Calculated properties

1. Ru2Si3Ge (space group Pn-3m): DFT-PBEsol density of electronic states g(E) within roughly 0.4 eV on either side of the Fermi level 0.653 states/eV per atom
2. Ti2ZrMoS8 (space group P2/m): r2SCAN+rVV10 density of electronic states g(E) within roughly 0.4 eV on either side of the Fermi level 0.281 states/eV per atom, degree of spin polarisation around E_F 36.34 %, maximum local spin moment 1.372 μB
3. NiBiO4 (space group I4_1md): OFR2 density of electronic states g(E) within roughly 0.4 eV on either side of the Fermi level 0.161 states/eV per atom, degree of spin polarisation around E_F 7.86 %, maximum local spin moment 0.837 μB
4. Hf2Nb3CrN6 (space group P3m1): DFT-PBEsol density of electronic states g(E) within roughly 0.4 eV on either side of the Fermi level 0.405 states/eV per atom, degree of spin polarisation around E_F -3.45 %, maximum local spin moment 1.888 μB
5. ZrMo3S8 (space group Imm2), -1% biaxial strain in the (010) plane: r2SCAN+D3(BJ) (remark: doubtful: the average over energy may be far from the value at the Fermi level itself, and can even change the other way) density of electronic states g(E) within roughly 0.4 eV on either side of the Fermi level 0.258 states/eV per atom
6. FeTi2S4 (space group Fd-3m): optB86b-vdW (remark: not the ground state) density of electronic states g(E) within roughly 0.4 eV on either side of the Fermi level 0.848 states/eV per atom, degree of spin polarisation around E_F -61.71 %, maximum local spin moment 2.601 μB
7. W4Te7S (space group Pm), +1.5% biaxial strain in the (001) plane, other dimensions held: r2SCAN+D3(BJ) density of electronic states g(E) within roughly 0.4 eV on either side of the Fermi level 0.245 states/eV per atom, strain energy 6.774 meV per atom, mean biaxial stress (tension positive) 2.765 GPa
8. Pd2BiTe3 (space group P-3m1): DFT-r2SCAN density of electronic states g(E) within roughly 0.4 eV on either side of the Fermi level 0.479 states/eV per atom, G_VRH 20.55 GPa, modulus of elasticity (Hill average) 54.76 GPa, elastic stiffness c11 87.50 GPa, elastic stiffness c12 43.46 GPa, elastic stiffness c13 42.76 GPa
9. CoNi3Ge2 (space group P3m1): optPBE-vdW density of electronic states g(E) within roughly 0.4 eV on either side of the Fermi level 0.686 states/eV per atom
10. Nb3SnO6 (space group P6_322): DFT-PBEsol (remark: doubtful: the average over energy may be far from the value at the Fermi level itself, and can even change the other way) density of electronic states g(E) within roughly 0.4 eV on either side of the Fermi level 0.424 states/eV per atom
11. TaIr3Al2 (space group P6_3/mmc): DFT-r2SCAN density of electronic states g(E) within roughly 0.4 eV on either side of the Fermi level 0.395 states/eV per atom
12. TaWRh4Ni2 (space group Amm2): DFT-r2SCAN density of electronic states g(E) within roughly 0.4 eV on either side of the Fermi level 0.615 states/eV per atom